First-principles data

monoclinic HfO₂, Y_Hf–Cuᵢ complex, charge +1, spin 1/2, about C1 symmetry, nucleus: Hf with 7 O at 2.05 to 2.20 Å and 1 Cu at 2.55 Å, 2.55 Å from the atom with the most spin
functional: DD-PBE0 on HSE06 geometries
remark: hardly checked against measurements for such a metal; the isotropic part lacks core polarization
¹⁷⁷Hf isotropic hyperfine parameter a_iso: -5.46 MHz
¹⁷⁷Hf anisotropic hyperfine parameter b (A∥ = a + 2b): -0.30 MHz